Calculated properties

Mg₂WRh₃ (space group P4/mmm, no. 123), substitutional Pb on the Mg site, sublattice concentration 1/8
functional: vdW-DF3-opt1
density of states within about 0.4 eV of the Fermi level: 0.588 states/eV per atom

RhTeBr (space group P21/m), sheet, 1 layer
functional: DFT (LDA)
calculated smallest direct gap: 0.765 eV

Fe₂Pt₅Ni₃ (space group P4/mmm, no. 123)
functional: hybrid DFT (HSE06)
calculated band gap: 0.00 eV

Mg₂Pd₂Ga₃, (001) surface slab, film thickness ~12 Å, plane indexed on the ordered lattice, Al replacing the outermost Ga atoms
functional: DFT (LDA)
density of states within about 0.2 eV of the Fermi level: 0.350 states/eV per atom

Sb₂Se₂Te (space group R3m, no. 160), substitutional Si on the Te site, sublattice concentration 1/7
functional: r2SCAN+D3(BJ)
substitution energy: 1.95 eV

Sc₂RuIr, (110) surface slab, ~9 Å thick, outermost Ir replaced by Co
functional: DFT-PBEsol
density of states within about 0.2 eV of the Fermi level: 1.002 states/eV per atom
spin polarisation near the Fermi level: -20.51 %
largest spin moment on one atom: 0.448 μB

AlSeO₄F (space group P-1, no. 2), neutral Al-on-Se antisite, 28-atom cell, chemical potentials of the pure elements
functional: DFT (r2SCAN)
remark: doubtful
defect formation energy: -0.49 eV

Sr₄Au₂N (space group I4/mmm, no. 139), (100) face, 7.6 Å slab
functional: DFT-PBEsol
surface energy: 0.51 J/m²